Simulation summary

formula  space group  case  functional  remark  net magnetization [μB/atom]
Co2ScO6  P-31m  at the lattice parameters of Co2BiO6  HSE06  -  0.33
MoCo5Si4  P4/mmm  on the lattice of MoRu5Si4  r2SCAN  -  0.45
Sr2IrInO6  C2/m  -  MGGAC  -  0.20
Mg2Sc3MnS8  R-3m  at 2 GPa  HSE06  -  0.29
IrCo3  Imm2  ε_biax = +0.8% in the (001) plane  PBEsol  -  1.28
FeCo3Ni4  Immm  -  OFR2  -  1.29
BaInVF6  P3m1  spin-parallel state  r2SCAN  -  0.22
FeCo4In5  P4/mmm  -  PBEsol  doubtful  0.33
TaRhCoPt  Pmmm  -0.5% uniaxial strain parallel to [001]  PBEsol  -  0.17
MoMnFeZn  F-43m  -  PBEsol+SOC  -  0.22
D019 MoCo3  P63/mmc  -  PBEsol  -  0.19
NpSi  P2_1/m  +4.5% (100) biaxial strain, out-of-plane dimension fixed  PBEsol  -  0.00
DyFe3B2  P6/mmm  +4.5% shear strain between [11-20] and [0001]  PBEsol  doubtful: a reported test of magnetic order or of stability may not show what is said of it  1.21
Fe2PtB2  P4/mbm  on the lattice of Fe2NiB2  HSE06  -  1.02
LaMnPtGe2  I-4m2  -3% biaxial strain in the (001) plane  PBEsol  -  0.00
Sc4CoCu3  P4/mmm  ε_biax = -2.4% in the (001) plane  PBEsol  doubtful  0.03
MgCrH6  R-3  -  PBEsol+SOC  -  0.25
PdCo2PtIn2  P3m1  -  PBEsol  doubtful: the cells may differ in a second way, such as a distortion that only some of them made, so their differences needn't come from the stated change  0.39
SrCu2AsF8  P-1  -  PBEsol  -  0.08
ScCrO4  I4_1/amd  relaxed from the Fddd structure  MS-B86bl  -  0.17
BaOsSbO6  P312  -  HSE06  -  0.33
CrFeSi2  Fm-3m  -  OFR2  -  0.39
SbNiF6  R-3  at 4.5 GPa  r2SCAN  -  0.14
MoVTe4  P-3m1  ε_biax = +1% in the (0001) plane  SCAN+rVV10  -  0.17